First-principles data

1. Si(100)-(2×1), with one H on each dimer atom, S atom (in F4S, which has no bond to the surface; bonded to 4 F) of reacted SF6 (split into F4S (with no bond to the surface) and 2 × F (on Si)), coverage 0.85 per nm²: r2SCAN ΔSCF on r2SCAN+rVV10 geometries (remark: not checked against measurements; other products may be lower) initial-state contribution to the sulfur 2p3/2 chemical shift from sulfur with 6 bonded fluorine neighbours in SF$_6$ vapour -3.45 eV